Task: estimate the HISS result for O vacancy with added F near the amorphous La$_2$O$_3$/amorphous SiO$_2$ interface (2.4 Å into the amorphous La2O3 from interface 1) (remark: one site in one model; the glass itself may hold the carrier; the same calculation in HSE06 missed its lab check).
Answer: Fermi level above the amorphous La$_2$O$_3$ VBM at which charge states +1 and 0 have equal formation energy 4.64 eV

Q: What does HISS give for H_i point defect near the interface of a-La$_2$O$_3$ on a-HfO$_2$ (3.8 Å into the amorphous HfO2 from interface 1, bonded to 1 O at charge +1, bonded to 2 Hf + 2 La at charge -1) (remark: one site in one model; its depth differs with its charge; the same calculation in HSE06 missed its lab check)?
A: The Fermi level above the amorphous La$_2$O$_3$ VBM at which charge states +1 and -1 have equal formation energy is 3.52 eV.